## ordered CdS₀.₂₅Te₀.₇₅ (P3m1)
r2SCAN results
volume: 32.8 Å³ per atom

## Au5NiP (P4/mmm)
PBEsol results
volume: 16.5 Å³ per atom